Calculated properties

| Compound | Symmetry | Method | Cell volume per atom [Å³/atom] |
|---|---|---|---|
| CdMg3Te4 | No. 6 | PET-OMAD-S (machine-learned potential) | 33.6 |